With DFT-r2SCAN, we obtain for a freestanding NW (wire axis ∥ [2-1-10], D = 0.76 nm) of Pt2Al3 (#164) (periodic Al7Pt5 cell of 12 atoms, current parallel to the wire, at 300 K) (remark: not checked against measurements; very sensitive to the Fermi level) a Sharvin conductance of 2.86 G₀, an area-specific ballistic conductance G_bal/A of 0.488 ×10¹⁵ S/m², a specific ballistic conductance (G/A) divided by its bulk value of 1.01 and a conductivity relative to bulk at the same constant relaxation time of 0.591.

Calculations on a freestanding NW (wire axis ∥ [100], D = 0.62 nm) of tantalum carbide (#225) (periodic Ta6C6 cell of 12 atoms, current parallel to the wire, at 300 K) with PBEsol on rescaled r2SCAN geometries (remark: not checked against measurements) yield a ballistic electrical conductance for a chemical potential shift of -0.2 eV of 3.01 G₀, a ballistic electrical conductance for a chemical potential shift of -0.1 eV of 3.12 G₀, a ballistic electrical conductance for a chemical potential shift of +0.1 eV of 3.63 G₀ and a ballistic electrical conductance for a chemical potential shift of +0.2 eV of 3.88 G₀.

With RPBE on rescaled r2SCAN geometries, we obtain for a freestanding NW (wire axis ∥ [010], D = 0.81 nm) of dinickel silicide (#62) (periodic Ni12Si6 cell of 18 atoms, current parallel to the wire, at 300 K) (remark: not checked against measurements; partly reconstructed from the ideal cut) a ballistic electrical conductance for a chemical potential shift of -0.2 eV of 4.62 G₀, a ballistic electrical conductance for a chemical potential shift of -0.1 eV of 4.35 G₀, a ballistic electrical conductance for a chemical potential shift of +0.1 eV of 4.46 G₀ and a ballistic electrical conductance for a chemical potential shift of +0.2 eV of 4.28 G₀.